First-principles data

r2SCAN+rVV10 predicts that BaAsN [#12] has an average Bader volume of Ba of 28.3 Å³, an average Bader volume of As of 36.3 Å³ and an average Bader volume of N of 14.5 Å³.

DFT-HSE06 gives RbCuCo$_2$Br$_8$ [#147] a computed bandgap energy of 0.42 eV.

DFT-r2SCAN predicts that Ir$_2$ZnGa [#123] has a K$_0$ of 242 GPa.

r2SCAN+rVV10 shifted to the HSE06 gap predicts that SrSn2Te3 [Pmc21] has a computed absorption onset energy minus bandgap of 0.35 eV, a direct absorption onset at α = 10 μm⁻¹ of 1.54 eV, a direct contribution to the absorption coefficient at 589 nm of 27 per μm and a η$_{max}$ of an ideal 0.5 μm thick solar cell (direct transitions only) of 23.2 %.

r2SCAN+SOC gives ZnGa2Te2S2 [P1] a spin-orbit-induced spin splitting in the valence band of 22 meV, a valence-band linear Rashba/Dresselhaus spin-splitting coefficient of 0.40 eV Å, a conduction-band spin splitting of 8 meV and a coefficient α of the linear-in-k spin splitting in the conduction band of 0.37 eV Å.

DFT-HSE06 predicts that BiPdTe [#198] has a computed SOC-corrected band gap of 0.00 eV. Experimentally, it has a band gap of 0 eV (cobaltite type, a metal, no gap).

r2SCAN+rVV10 predicts that Y$_8$GaP$_3$Te$_4$ [#166] has an intensity reflection coefficient at 450 nm of 32 %, an intensity reflection coefficient at 550 nm of 26 %, an intensity reflection coefficient at 633 nm of 25 % and an intensity reflection coefficient at 650 nm of 25 %.

r2SCAN+U predicts that orthorhombic cesium cerium chloride (Cs2CeCl5) [#62] has a formation energy per atom of -2.54 eV/atom.

DFT-r2SCAN gives U$_2$ScB$_6$C$_3$ [#191] an unscreened intraband plasma energy of 2.20 eV, a lowest principal unscreened plasma frequency of 1.86 eV, a solar absorptance of an opaque sample of 48 %, a visible light transmission (VLT) through a 10 nm film of 29 % and a ⟨ε$_2$^inter⟩ (800–2500 nm) of 33.

DFT-r2SCAN gives Ta$_2$CrFe [#63] a Ta-site V$_{zz}$ of 3.89 ×10²¹ V/m², an EFG asymmetry parameter η at the Ta site of 0.93, a magnitude of the Ta quadrupole coupling constant of 298 MHz, a highest pure quadrupole resonance frequency of tantalum of 57.8 MHz, a Cr-site V$_{zz}$ of 4.12 ×10²¹ V/m² and an EFG asymmetry parameter η at the Cr site of 0.45.

DFT-r2SCAN predicts that ZnGa$_9$Al$_2$ [#123] has a spectral width of the hyperbolic regime of 0.00 eV and a ⟨ε$_2$^inter⟩ (800–2500 nm) of 55.

r2SCAN+U gives TlTi$_2$F$_7$ [#65] a magnetic moment of 0.00 Bohr magnetons per atom.